First-principles data

compound; space group; case; theory; remark; highest power factor normalised by the relaxation time at 300 K [×10¹⁰ W/(m K² s)]; highest power factor normalised by the relaxation time at 600 K [×10¹⁰ W/(m K² s)]; highest power factor normalised by the relaxation time at 900 K [×10¹⁰ W/(m K² s)]
yttrium tetraboride; P4/mbm; electrons in the conduction band; r²SCAN with spin–orbit coupling; The undoped crystal's own electrons and holes change the coefficient by 10 μV/K or more up to 10²¹ per cm³ at 300 K, up to 10²¹ at 600 K and up to 10²¹ at 900 K, and the second set's often at heavier doping and lower temperature too. Those values, of which some even have their sign reversed, hang on the overlap, and on giving electrons and holes the same relaxation time. r2SCAN can close a real gap. HSE06 gives these bands no gap; 0.15; 0.78; 1.5
Ga1 H8 Li1 N4; P2_1; p-type conduction; HSE06 with spin–orbit coupling; -; 6.6; 11; 12